Simulation summary

Mg3Ag3Sn in P63/m, neutral Mg vacancy, 28-atom cell by HISS -> density of states within about 0.4 eV of the Fermi level 0.244 states/eV per atom
Mg2ZnGa9 in P4/mmm, no. 123, Cd substitutional on Ga (site 3 of 4), 1 in 18 by r2SCAN+D3(BJ)-ATM (remark: doubtful: it includes the strain energy of another functional's geometry) -> substitution energy 0.19 eV
InGaWO6(100) slab in P-42_1m, no. 113, 9.4 Å film by r²SCAN -> electron affinity 5.63 eV
MgGa2SnN4 in I-42m, no. 121, Nb substitutional on Sn, 1 in 4 by HSE -> calculated widest gap near the Fermi level 2.475 eV, calculated gap between filled and empty levels 0.000 eV
Mn2FeGa in Fm-3m, (110) surface, 4.1 Å film by GGA-PBEsol -> density of states within about 0.2 eV of the Fermi level 1.145 states/eV per atom, spin polarisation near the Fermi level -21.02 %, largest spin moment on one atom 3.069 μB
B-Ta2O5(001) slab in C2/c, no. 15, 13.4 Å film by LAK -> electron affinity 5.39 eV [measured: Ta2O5 (phase not stated): electron affinity = 3.3 eV]
NbPd2(100) slab in I4/mmm, no. 139, 10.0 Å film by HSE -> calculated band gap 0.00 eV
Ag2ZnSiO4 in Pc, no. 7, S substitutional on O (site 1 of 4), 1 in 16 by r²SCAN -> calculated widest gap near the Fermi level 0.673 eV, calculated gap between filled and empty levels 0.673 eV
CaYPS in R3m, no. 160 by r²SCAN -> hole mass (harmonic mean over directions) 0.478 m_e, shear modulus (Hill average) 50.15 GPa, Young's modulus (Hill average) 121.6 GPa, elastic constant C11 138.7 GPa, elastic constant C12 35.81 GPa, elastic constant C13 40.58 GPa
Hf2Ta2CN3(11-20) slab in P-3m1, no. 164, 4.6 Å film by HSE (remark: doubtful: it includes the strain energy of another functional's geometry) -> surface energy 2.86 J/m2
IrMoO5 in Amm2, no. 38, vanadium substitutional on Mo, 1 in 4 by GGA-PBEsol (remark: doubtful: the average over energy may be far from the value at the Fermi level itself, and can even change the other way) -> density of states within about 0.4 eV of the Fermi level 0.278 states/eV per atom
TaW4 in I4/m by GGA-PBEsol -> formation energy -0.08 eV/atom
C15 EuPt2, Ir substitutional on Pt, 1 in 16 by HSEsol -> spin polarisation near the Fermi level 18.47 %, net spin moment of the cell 56.87 μB, largest spin moment on one atom 7.003 μB
CsClF6 in R-3, neutral Li interstitial, 24-atom cell by GGA-PBEsol -> net spin moment of the cell 1 μB, largest spin moment on one atom 0.336 μB
LaSc2O4 in I4_1/amd, no. 141, Mo substitutional on Sc, 1 in 8 by GGA-PBEsol -> substitution energy 4.36 eV
In4AlP4Sb in Cm by r²SCAN -> volume 26.4 Å³/atom